Calculated properties

TiO2 (rutile), single-domain pseudomorphic (100) film on MoO2, C2 symmetry, referred to the ideal rutile axes, at constant strain and 0 K by DFT-PBEsol (remark: the same calculation in r2SCAN+rVV10 missed its lab check; undoped rutile TiO2 comes out much too soft) -> out-of-plane εr between E = −1 and +1 MV/cm 71.1, through-thickness polarization induced by a 1 MV/cm field 6.21 μC cm⁻², out-of-plane energy storage density at 1 MV/cm 3.13 J/cm³
rutile TiO2 with 2 Al for Ti and 1 O vacancy in 8 formula units, lowest arrangement found, (001) film at +1% biaxial strain, space group Cm, the ideal rutile cell's axes a ≤ b, single domain at 0 K and fixed strain by r2SCAN+rVV10 with PBEsol's Born charges and ε∞ (remark: this method missed its lab check; undoped rutile TiO2 comes out much too soft) -> out-of-plane εr between E = −1 and +1 MV/cm 68.9, induced OOP polarization at 1 MV/cm (dielectrically stiffer sense) 5.74 μC cm⁻², capacitive energy density at 1 MV/cm (E ⊥ film plane, stiffer bias direction) 2.77 J/cm³
rutile cell of 8 TiO2 formula units with 1 Ti replaced with Dy and 1 H inserted interstitially, minimum-energy configuration among those tried, relaxed to σ = 0, SG P1, ideal rutile axes a ≤ b, one domain, 0 K, constant strain by DFT-PBEsol (remark: the same calculation in r2SCAN+rVV10 missed its lab check; the cell is polar, so this may be a frozen ferroelectric's response; undoped rutile TiO2 comes out much too soft) -> dielectric constant along c between fields of ±1 MV/cm 76.2, induced polarization P_ind at E = 1 MV/cm (along c, stiffer polarity) 6.45 μC cm⁻², energy-storage density W at E = 1 MV/cm (E ∥ c, stiffer polarity) 3.18 J/cm³, ΔPc at 1 MV/cm (E ∥ c, softer sense) 6.86 μC cm⁻², dielectric energy storage density at 1 MV/cm along the more polarizable of the +c and −c directions 3.46 J/cm³
perovskite SrTiO3 with 1 La for Sr and 1 Al for Ti in 4 formula units, lowest arrangement found, (110) film at 0% biaxial strain, space group P1, pseudocubic axes a ≤ b, single domain at 0 K and fixed strain by DFT (LDA) (remark: the same calculation in r2SCAN+rVV10 missed its lab check; for one orientation of the dopants; seems to include a switch that may be irreversible; the cell is polar, so this may be a frozen ferroelectric's response; omits the quantum motion that keeps real SrTiO3 non-polar) -> out-of-plane εr between E = −1 and +1 MV/cm 112, induced OOP polarization at 1 MV/cm (dielectrically stiffer sense) 6.91 μC cm⁻², capacitive energy density at 1 MV/cm (E ⊥ film plane, stiffer bias direction) 3.20 J/cm³
anatase-type TiO2 containing 1 oxygen vacancy and 2 Ti-site In for every 8 formula units, stress-free P1 cell, most stable atomic arrangement found, axes from the ideal anatase lattice (a ≤ b), evaluated for a single domain at 0 K with strain clamped by DFT (LDA) (remark: the same calculation in r2SCAN+rVV10 missed its lab check; the anatase cell is probably only metastable; the anatase cell is partly reconstructed) -> effective dielectric constant along the b axis over a ±1 MV/cm field range 21.8, induced dipole moment per unit volume along b at 1 MV/cm (dielectrically stiffer sense) 1.84 μC cm⁻², Wst (1 MV/cm, E ∥ b, stiffer sense) 0.92 J/cm³, induced polarization ΔP at E = 1 MV/cm in the more polarizable sense of b 1.85 μC cm⁻², energy storage density at 1 MV/cm along b, in the softer direction 0.92 J/cm³
rutile cell of 8 TiO2 formula units with 1 Ti replaced with Al and 1 H inserted interstitially, minimum-energy configuration among those tried, relaxed to σ = 0, SG P1, ideal rutile axes a ≤ b, one domain, 0 K, constant strain by DFT-PBEsol (remark: the same calculation in r2SCAN+rVV10 missed its lab check; undoped rutile TiO2 comes out much too soft) -> dielectric constant along c between fields of ±1 MV/cm 153, induced polarization P_ind at E = 1 MV/cm (along c, stiffer polarity) 13.43 μC cm⁻², energy-storage density W at E = 1 MV/cm (E ∥ c, stiffer polarity) 6.23 J/cm³, ΔPc at 1 MV/cm (E ∥ c, softer sense) 13.55 μC cm⁻², dielectric energy storage density at 1 MV/cm along the more polarizable of the +c and −c directions 6.24 J/cm³
N-substituted SrHfO3 perovskite (2 N replacing O, 1 O vacancy, 8-f.u. cell), 0 K clamped monodomain response, lowest-energy atomic arrangement found, zero-stress geometry in P1, axes apc ≤ bpc ≤ cpc by DFT-PBEsol (remark: not checked against measurements) -> effective dielectric constant along the b axis over a ±1 MV/cm field range 30.9, induced dipole moment per unit volume along b at 1 MV/cm (dielectrically stiffer sense) 2.65 μC cm⁻², Wst (1 MV/cm, E ∥ b, stiffer sense) 1.32 J/cm³, induced polarization ΔP at E = 1 MV/cm in the more polarizable sense of b 2.66 μC cm⁻², energy storage density at 1 MV/cm along b, in the softer direction 1.33 J/cm³
rutile-type TiO2 with 1 Mg and 2 Ta substituted on the Ti sublattice per 16-formula-unit cell, single-domain Cm phase, lowest-energy configuration sampled, clamped at its stress-free lattice, 0 K, parent rutile axes ordered a ≤ b by DFT (LDA) (remark: the same calculation in r2SCAN+rVV10 missed its lab check; the rutile cell can't hold a distortion that may lower it; functionals disagree on how polar it is; the cell is polar, so this may be a frozen ferroelectric's response; undoped rutile TiO2 comes out much too soft) -> dielectric constant along c between fields of ±1 MV/cm 225, induced polarization P_ind at E = 1 MV/cm (along c, stiffer polarity) 17.70 μC cm⁻², energy-storage density W at E = 1 MV/cm (E ∥ c, stiffer polarity) 7.24 J/cm³, ΔPc at 1 MV/cm (E ∥ c, softer sense) 22.02 μC cm⁻², dielectric energy storage density at 1 MV/cm along the more polarizable of the +c and −c directions 9.03 J/cm³
rs-MgO (16-f.u. supercell, 2 Mg replaced with Be), one quasi-random cell, (111) film at +1% biaxial strain, space group P1, pseudocubic axes a ≤ b ≤ c, single domain at 0 K and fixed strain by r2SCAN+rVV10 with PBEsol's Born charges and ε∞ (remark: not checked against measurements; r2SCAN+rVV10 misses the rise in permittivity seen in real (Be,Mg)O films) -> out-of-plane εr between E = −1 and +1 MV/cm 9.77, through-thickness polarization induced by a 1 MV/cm field 0.78 μC cm⁻², out-of-plane energy storage density at 1 MV/cm 0.39 J/cm³
8-formula-unit anatase TiO2 supercell with 1 Si substituted for Ti, (001)-oriented film under 0% biaxial strain, space group P-42m, axes of the ideal anatase cell with a ≤ b, single domain, 0 K, constant strain by DFT (LDA) (remark: the same calculation in r2SCAN+rVV10 missed its lab check) -> out-of-plane εr between E = −1 and +1 MV/cm 23.8, through-thickness polarization induced by a 1 MV/cm field 2.02 μC cm⁻², out-of-plane energy storage density at 1 MV/cm 1.01 J/cm³
(Mg, F) co-doped rutile TiO2 with 1 Mg replacing Ti and 2 F replacing O in 8 formula units, lowest arrangement found, stress-free, space group C2/m, the ideal rutile cell's axes a ≤ b, single domain at 0 K and fixed strain by DFT-PBEsol (remark: the same calculation in r2SCAN+rVV10 missed its lab check; undoped rutile TiO2 comes out much too soft) -> effective dielectric constant along the b axis over a ±1 MV/cm field range 122, induced polarization ΔP along b at E = 1 MV/cm 10.75 μC cm⁻², dielectric energy density at an applied field of 1 MV/cm in the b direction 4.09 J/cm³
germanium-alloyed rutile TiO2 containing 1 Ge in place of Ti per 8 formula units, (110) film at +2% biaxial strain, space group Cm, the ideal rutile cell's axes a ≤ b, single domain at 0 K and fixed strain by DFT-PBEsol (remark: the same calculation in r2SCAN+rVV10 missed its lab check; functionals disagree on whether it's polar; for one orientation of the dopants; the soft mode is very sensitive to the pseudopotentials; the cell is polar, so this may be a frozen ferroelectric's response; undoped rutile TiO2 comes out much too soft) -> out-of-plane εr between E = −1 and +1 MV/cm 148, through-thickness polarization induced by a 1 MV/cm field 12.99 μC cm⁻², out-of-plane energy storage density at 1 MV/cm 5.17 J/cm³
anatase TiO2 supercell of 12 formula units with 4 Ti replaced by Al and 2 O vacancies, most stable configuration found, cell and ions fully relaxed, C2/c symmetry, ideal anatase axes (a ≤ b), single-domain response at fixed strain, T = 0 K by r2SCAN+rVV10 with PBEsol's Born charges and ε∞ (remark: this method missed its lab check) -> effective dielectric constant along the b axis over a ±1 MV/cm field range 16.9, induced polarization ΔP along b at E = 1 MV/cm 1.40 μC cm⁻², dielectric energy density at an applied field of 1 MV/cm in the b direction 0.71 J/cm³
anatase TiO2 with 6 Zr for Ti in 8 formula units, one quasi-random cell, stress-free, space group P-1, the ideal anatase cell's axes a ≤ b, single domain at 0 K and fixed strain by r2SCAN+rVV10 with PBEsol's Born charges and ε∞ (remark: this method missed its lab check) -> effective dielectric constant along the b axis over a ±1 MV/cm field range 26.4, induced polarization ΔP along b at E = 1 MV/cm 2.25 μC cm⁻², dielectric energy density at an applied field of 1 MV/cm in the b direction 1.12 J/cm³
TiO2 (rutile), (101) film strained 25% of the way to the lattice of RhO2, space group P21/c, the ideal rutile cell's axes, single domain at 0 K and fixed strain by DFT-PBEsol (remark: the same calculation in r2SCAN+rVV10 missed its lab check; its symmetry isn't settled; undoped rutile TiO2 comes out much too soft) -> out-of-plane εr between E = −1 and +1 MV/cm 352, through-thickness polarization induced by a 1 MV/cm field 31.07 μC cm⁻², out-of-plane energy storage density at 1 MV/cm 10.77 J/cm³
PbTiO3 (perovskite), SG P4mm, relaxed to stress = 0, apc ≤ bpc ≤ cpc, 1 domain, 0 K, const. strain by r2SCAN+rVV10 with PBEsol's Born charges and ε∞ (remark: this method missed its lab check; functionals give different forms of the perovskite cell; the cell is polar, so this may be a frozen ferroelectric's response) -> effective dielectric constant along the b axis over a ±1 MV/cm field range 89.8, induced polarization ΔP along b at E = 1 MV/cm 7.87 μC cm⁻², dielectric energy density at an applied field of 1 MV/cm in the b direction 3.89 J/cm³
Ba-substituted perovskite SrTiO3 (4 Ba on Sr sites per 8 formula units), one quasi-random cell, (001) film at -1% biaxial strain, space group P42mc, pseudocubic axes a ≤ b, single domain at 0 K and fixed strain by r2SCAN+rVV10 with PBEsol's Born charges and ε∞ (remark: this method missed its lab check; for one orientation of the dopants; the cell is polar, so this may be a frozen ferroelectric's response; omits the quantum motion that keeps real SrTiO3 non-polar) -> out-of-plane εr between E = −1 and +1 MV/cm 38.7, induced OOP polarization at 1 MV/cm (dielectrically stiffer sense) 3.07 μC cm⁻², capacitive energy density at 1 MV/cm (E ⊥ film plane, stiffer bias direction) 1.54 J/cm³
coherent, periodic (111) multilayer of perovskite-phase SrTiO3 and CaHfO3, 1 and 1 cation planes in turn, stress-free, space group Pc, pseudocubic axes a ≤ b ≤ c, single domain at 0 K and fixed strain by DFT (LDA) (remark: the same calculation in r2SCAN+rVV10 missed its lab check; the cell is polar, so this may be a frozen ferroelectric's response; omits the quantum motion that keeps real SrTiO3 non-polar) -> out-of-plane εr between E = ±1 MV/cm 44.2, polarization induced by 1 MV/cm (normal to the layers, in the stiffer sense) 3.74 μC/cm², energy density stored at 1 MV/cm (normal to the layers, in the stiffer sense) 1.85 J/cm³, polarization induced by 1 MV/cm (normal to the layers, in the softer sense) 3.90 μC/cm², energy density stored at 1 MV/cm (normal to the layers, in the softer sense) 1.94 J/cm³
layered Ruddlesden-Popper perovskite Sr2TiO4, (001) film clamped to the lattice of SrMoO3, space group Fmm2, the ideal Ruddlesden-Popper cell's axes a ≤ b, single domain at 0 K and fixed strain by DFT (LDA) (remark: the same calculation in r2SCAN+rVV10 missed its lab check; functionals disagree on how polar it is; the cell is polar, so this may be a frozen ferroelectric's response; its symmetry isn't settled) -> out-of-plane εr between E = −1 and +1 MV/cm 16.8, through-thickness polarization induced by a 1 MV/cm field 1.39 μC cm⁻², out-of-plane energy storage density at 1 MV/cm 0.70 J/cm³
Sr3Ti2O7 in the Ruddlesden-Popper structure with lanthanum on strontium sites and scandium on titanium sites (1 La and 1 Sc in 2 formula units), lowest arrangement found, stress-free, space group P1, the ideal Ruddlesden-Popper cell's axes a ≤ b, single domain at 0 K and fixed strain by DFT-PBEsol (remark: the same calculation in r2SCAN+rVV10 missed its lab check; the cell is polar, so this may be a frozen ferroelectric's response) -> εr along a between E = −1 and +1 MV/cm 82.6, a-axis polarisation induced by a field of 1 MV/cm in the less polarisable sense 6.42 μC cm⁻², dielectric energy density under 1 MV/cm applied in the less polarizable sense along a 2.88 J/cm³, induced polarization along the a axis at 1 MV/cm for the softer field polarity 8.03 μC cm⁻², ESD at 1 MV/cm along a (softer bias polarity) 3.72 J/cm³
rutile TiO2 with 2 Sc for Ti and 1 O vacancy in 16 formula units, lowest arrangement found, stress-free, space group P1, the ideal rutile cell's axes a ≤ b, single domain at 0 K and fixed strain by DFT (LDA) (remark: the same calculation in r2SCAN+rVV10 missed its lab check; the rutile cell can't hold a distortion that may lower it; the cell is polar, so this may be a frozen ferroelectric's response; undoped rutile TiO2 comes out much too soft) -> dielectric constant along c between fields of ±1 MV/cm 217, induced polarization P_ind at E = 1 MV/cm (along c, stiffer polarity) 17.40 μC cm⁻², energy-storage density W at E = 1 MV/cm (E ∥ c, stiffer polarity) 6.46 J/cm³, ΔPc at 1 MV/cm (E ∥ c, softer sense) 20.84 μC cm⁻², dielectric energy storage density at 1 MV/cm along the more polarizable of the +c and −c directions 7.41 J/cm³
(Y, F) co-doped anatase TiO2 (1 Y_Ti + 1 F_O in 16 f.u.), lowest arrangement found, stress-free, space group Pm, the ideal anatase cell's axes a ≤ b, single domain at 0 K and fixed strain by DFT (LDA) (remark: the same calculation in r2SCAN+rVV10 missed its lab check; the cell is polar, so this may be a frozen ferroelectric's response; its symmetry isn't settled) -> effective dielectric constant along the b axis over a ±1 MV/cm field range 77.0, induced dipole moment per unit volume along b at 1 MV/cm (dielectrically stiffer sense) 5.49 μC cm⁻², Wst (1 MV/cm, E ∥ b, stiffer sense) 2.58 J/cm³, induced polarization ΔP at E = 1 MV/cm in the more polarizable sense of b 7.97 μC cm⁻², energy storage density at 1 MV/cm along b, in the softer direction 2.68 J/cm³
Ruddlesden-Popper Ca2TiO4, (001) film at 0% biaxial strain, space group Pbca, the ideal Ruddlesden-Popper cell's axes a ≤ b, single domain at 0 K and fixed strain by DFT-PBEsol (remark: the same calculation in r2SCAN+rVV10 missed its lab check) -> out-of-plane εr between E = −1 and +1 MV/cm 18.6, through-thickness polarization induced by a 1 MV/cm field 1.56 μC cm⁻², out-of-plane energy storage density at 1 MV/cm 0.78 J/cm³
rock-salt MgO with 1 Be for Mg in 16 formula units, (111) film at +2% biaxial strain, space group Cm, pseudocubic axes a ≤ b ≤ c, single domain at 0 K and fixed strain by DFT (LDA) (remark: not checked against measurements; r2SCAN+rVV10 misses the rise in permittivity seen in real (Be,Mg)O films) -> out-of-plane εr between E = −1 and +1 MV/cm 10.3, through-thickness polarization induced by a 1 MV/cm field 0.83 μC cm⁻², out-of-plane energy storage density at 1 MV/cm 0.41 J/cm³
rocksalt MgO/BeO (111) superlattice, layers 5 and 1 cation planes thick, unstressed C2/m cell, pseudo-cubic axes ordered a ≤ b ≤ c, one domain at 0 K, strain held fixed by DFT-PBEsol (remark: not checked against measurements; r2SCAN+rVV10 misses the rise in permittivity seen in real (Be,Mg)O films) -> out-of-plane εr between E = ±1 MV/cm 9.28, P(1 MV/cm) − P(0) normal to the layers 0.73 μC cm⁻², out-of-plane ESD at 1 MV/cm 0.37 J/cm³
SrTiO3 (perovskite), (110) film clamped to the lattice of SrRuO3, space group Cc, pseudocubic axes a ≤ b, single domain at 0 K and fixed strain by DFT (LDA) (remark: the same calculation in r2SCAN+rVV10 missed its lab check; functionals disagree on how polar it is; seems to include a switch that may be irreversible; the cell is polar, so this may be a frozen ferroelectric's response; omits the quantum motion that keeps real SrTiO3 non-polar) -> out-of-plane εr between E = −1 and +1 MV/cm 245, induced OOP polarization at 1 MV/cm (dielectrically stiffer sense) 17.42 μC cm⁻², capacitive energy density at 1 MV/cm (E ⊥ film plane, stiffer bias direction) 5.80 J/cm³
anatase-phase TiO2/ZrO2 superlattice with (100) interfaces, 2 and 1 cation planes in turn, stress-free, space group C2/m, the ideal anatase cell's axes, single domain at 0 K and fixed strain by DFT-PBEsol (remark: the same calculation in r2SCAN+rVV10 missed its lab check) -> out-of-plane εr between E = ±1 MV/cm 55.8, P(1 MV/cm) − P(0) normal to the layers 4.86 μC cm⁻², out-of-plane ESD at 1 MV/cm 2.39 J/cm³
Sn-substituted perovskite BaTiO3 (4 Sn on Ti sites per 8 formula units), one quasi-random cell, stress-free, space group Cc, pseudocubic axes a ≤ b ≤ c, single domain at 0 K and fixed strain by r2SCAN+rVV10 with PBEsol's Born charges and ε∞ (remark: this method missed its lab check) -> εr along a between E = −1 and +1 MV/cm 29.1, a-axis polarisation induced by a field of 1 MV/cm in the less polarisable sense 2.42 μC cm⁻², dielectric energy density under 1 MV/cm applied in the less polarizable sense along a 1.20 J/cm³, induced polarization along the a axis at 1 MV/cm for the softer field polarity 2.55 μC cm⁻², ESD at 1 MV/cm along a (softer bias polarity) 1.28 J/cm³
SrTiO3-based perovskite alloy with 3 Y on the Sr sublattice and 3 Al on the Ti sublattice per 8 formula units, constant-strain, single-domain values at 0 K for one stress-free quasirandom P1 structure, pseudocubic axes ordered a ≤ b ≤ c by DFT-PBEsol (remark: the same calculation in r2SCAN+rVV10 missed its lab check; the cell is polar, so this may be a frozen ferroelectric's response; omits the quantum motion that keeps real SrTiO3 non-polar) -> εr along a between E = −1 and +1 MV/cm 85.5, a-axis polarisation induced by a field of 1 MV/cm in the less polarisable sense 7.13 μC cm⁻², dielectric energy density under 1 MV/cm applied in the less polarizable sense along a 3.16 J/cm³, induced polarization along the a axis at 1 MV/cm for the softer field polarity 7.84 μC cm⁻², ESD at 1 MV/cm along a (softer bias polarity) 3.50 J/cm³
Si-substituted perovskite CaTiO3 (1 Si on Ti sites per 8 formula units), SG P-1, relaxed to stress = 0, apc ≤ bpc ≤ cpc, 1 domain, 0 K, const. strain by DFT-PBEsol (remark: the same calculation in r2SCAN+rVV10 missed its lab check; r2SCAN+rVV10 overestimates undoped CaTiO3's permittivity) -> dielectric constant along c between fields of ±1 MV/cm 139, electric-field-induced polarisation in the c direction at 1 MV/cm 12.18 μC cm⁻², c-axis energy storage density (ESD) at 1 MV/cm 4.80 J/cm³
(Lu, F) co-doped rutile TiO2 with 1 Lu replacing Ti and 1 F replacing O in 8 formula units, lowest-energy configuration found, relaxed at zero stress, space group Imm2, ideal rutile axes a ≤ b, single domain, clamped, 0 K by DFT-PBEsol (remark: the same calculation in r2SCAN+rVV10 missed its lab check; undoped rutile TiO2 comes out much too soft) -> effective dielectric constant along the b axis over a ±1 MV/cm field range 97.4, induced dipole moment per unit volume along b at 1 MV/cm (dielectrically stiffer sense) 8.29 μC cm⁻², Wst (1 MV/cm, E ∥ b, stiffer sense) 4.04 J/cm³, induced polarization ΔP at E = 1 MV/cm in the more polarizable sense of b 8.78 μC cm⁻², energy storage density at 1 MV/cm along b, in the softer direction 4.35 J/cm³
Hf-substituted perovskite SrTiO3 (1 Hf on Ti sites per 4 formula units), (110) epilayer lattice-locked to SrRuO3, P1 symmetry, pseudocubic axes ordered a ≤ b, one domain, strain held constant at 0 K by r2SCAN+rVV10 with PBEsol's Born charges and ε∞ (remark: this method missed its lab check; for one orientation of the dopants; seems to include a switch that may be irreversible; the cell is polar, so this may be a frozen ferroelectric's response; omits the quantum motion that keeps real SrTiO3 non-polar) -> out-of-plane εr between E = −1 and +1 MV/cm 207, induced OOP polarization at 1 MV/cm (dielectrically stiffer sense) 17.57 μC cm⁻², capacitive energy density at 1 MV/cm (E ⊥ film plane, stiffer bias direction) 3.63 J/cm³